First-principles data

* α-Al2O3, Fe_Al, spin-2 center in the -1 charge state, symmetry close to C1: HSE06 hybrid DFT summed spin population Σρ(Al) 0.01 electrons, summed spin population Σρ(Fe) 3.66 electrons, summed spin population Σρ(O) 0.33 electrons